First-principles data

Calculations on Fe2MnGa [Cmcm] with r2SCAN yield an average volume per atom of 12.8 Å^3/atom.